Fe3 Li2 Na1 O6 [C2/m] by r²SCAN => highest spin moment of any atom 4.046 μ_B
Mn3ZnS2Te2 [Pm], +2.4% shear strain between [001] and [010] by r²SCAN => highest spin moment of any atom 4.387 μ_B, E(ε) − E(0) 0.557 meV per atom, shearing stress (τ) 0.294 GPa
Hg1 Mn4 Se1 Te4 [I$\bar{4}$], with the lattice vectors of Cd$_4$HgSeTe$_4$ by WC => highest spin moment of any atom 4.790 μ_B
Ni1 O3 Zr1 [R$\bar{3}$], (10$\bar{1}$0) biaxial strain, ε = +0.5% by r2SCAN+rVV10 => highest spin moment of any atom 1.686 μ_B, E(ε) − E(0) 0.418 meV per atom, ⟨σ$_∥$⟩ (tension positive) 1.193 GPa
VZrPtS6 [P3m1], on the lattice of HfZrPtS6 by HSEsol => highest spin moment of any atom 1.294 μ_B
Co1 Cu2 Se2 Si1 Te2 [C2] by r2SCAN+rVV10 (remark: not the ground state) => highest spin moment of any atom 2.303 μ_B
Co1 Cu2 S4 Si1 [Pc] by r²SCAN (remark: not the ground state) => highest spin moment of any atom 2.317 μ_B
BeHgMnTe3 [Imm2] by LDA (remark: not the ground state) => highest spin moment of any atom 4.102 μ_B
ilmenite-type MnNiO3 [R-3], -1% biaxial strain in the (0001) plane by MGGAC => highest spin moment of any atom 2.727 μ_B; vs expt.: unstrained MnNiO3 (R-3): ordered moment = 2.2 μB (for Mn, neutron diffraction)
F6 Ni1 Zr1 [Fm$\bar{3}$m], (001) biaxial strain, ε = -1.5% by AM05+U => highest spin moment of any atom 1.851 μ_B
LiFeBr4 [I-4] by GGA-PBEsol => highest spin moment of any atom 3.662 μ_B
Cu2 Mg2 O5 Zn1 [Imm2], with the lattice vectors of Mg$_2$ZnCd$_2$O$_5$ by HSE06 => highest spin moment of any atom 0.792 μ_B
F6 In1 Sb1 V1 [P3] by r2SCAN+rVV10 => highest spin moment of any atom 2.355 μ_B
Gd1 Na1 Se2 [R$\bar{3}$m], (0001) biaxial strain, ε = -2.4% by PBEsol0 => highest spin moment of any atom 7.028 μ_B, E(ε) − E(0) 9.766 meV per atom, ⟨σ$_∥$⟩ (tension positive) -2.632 GPa
MgCuZn2O4 [Pmm2] by B1WC => highest spin moment of any atom 0.664 μ_B
Ba2 Gd1 O6 Ta1 [Fm$\bar{3}$m] by GGA-PBEsol => highest spin moment of any atom 6.758 μ_B
Ba2 Cr1 O6 Sb1 [C2/m], with the lattice vectors of Sr$_2$CrSbO$_6$ by r²SCAN => highest spin moment of any atom 2.510 μ_B
RuSeF [P3m1], on the lattice of RuSF by HSE06 => highest spin moment of any atom 0.893 μ_B
Fe3 Ga1 Sn2 [P6/mmm] by HSE06 => highest spin moment of any atom 2.945 μ_B
Mo1 Se3 Te1 V1 [P3m1] by r2SCAN+rVV10 => highest spin moment of any atom 1.176 μ_B
NdHI2 [P63/mmc], on the lattice of LaHI2 by rVV10+SOC => highest spin moment of any atom 2.889 μ_B, maximum absolute site-resolved orbital moment m$_{orb}$ 0.790 μ_B
AgCuF6 [R-3] by PBEsol+U (remark: doubtful: a missing or small moment may come from starting with too little spin, or none) => highest spin moment of any atom 0.003 μ_B
F6 Mo1 Na1 Tl2 [Fm$\bar{3}$m] by DD-r2SCANH => highest spin moment of any atom 2.019 μ_B
Ba1 F6 V1 [R$\bar{3}$m] by r2SCAN+rVV10 => highest spin moment of any atom 0.838 μ_B
Cu6SiO8 [F-43m] by r²SCAN => highest spin moment of any atom 0.595 μ_B
F6 Ni1 Sn1 [R$\bar{3}$], -3% axial strain in the [0001] direction by LAK => highest spin moment of any atom 1.805 μ_B
Ba2 F2 O1 Se2 V2 [I4/mmm], -1.5% axial strain in the [100] direction by r²SCAN (remark: not the ground state) => highest spin moment of any atom 2.358 μ_B, E(ε) − E(0) 1.748 meV per atom, σ (uniaxial, tension positive) -1.929 GPa
LiNbO3-type TiFeO$_3$ by r²SCAN => highest spin moment of any atom 3.563 μ_B; vs expt.: TiFeO3 (ilmenite, R-3): ordered moment = 4 μB (for Fe)
F6 Na1 Ru1 [R$\bar{3}$], (0001) biaxial strain, ε = -1% by r²SCAN => highest spin moment of any atom 1.841 μ_B, E(ε) − E(0) 0.112 meV per atom, ⟨σ$_∥$⟩ (tension positive) -0.119 GPa
MnCr2SnO6 [R3] by GGA-PBEsol => highest spin moment of any atom 4.066 μ_B
Ba1 F6 Ir1 [R$\bar{3}$m], (11$\bar{2}$0) biaxial strain, ε = -1.5% by AM05+SOC => highest spin moment of any atom 0.274 μ_B, maximum absolute site-resolved orbital moment m$_{orb}$ 0.439 μ_B
As1 Gd1 O4 [I4$_1$/amd], +3.38% [110]/[001] shear strain by HSE06 => highest spin moment of any atom 6.946 μ_B, E(ε) − E(0) 2.825 meV per atom, shearing stress (τ) 1.968 GPa